Calculated properties

At the MACE-MPA-0 (machine-learned potential) level, Ca1 Ni4 Si2 (P4_2/mnm) shows an elastic constant C44 of 77.92 GPa, an isotropic Poisson ratio (VRH) of 0.295, a polycrystalline P-wave velocity of 5.989 km/s, a transverse elastic wave velocity in the polycrystal of 3.232 km/s and a Debye temperature (elastic) of 450.1 K.